Compound & System & Method & Remark & Segregation energy at the most favorable site relative to the corresponding bulk TiSi$_2$ site, negative if segregating [eV] \\
\hline
Ni substitutionals on Si sites at the (131) TB in C54 TiSi$_2$ & solute loading 1.37 atoms nm⁻², a the shortest axis, c the longest & RPBE & not checked against measurements & -1.08 \\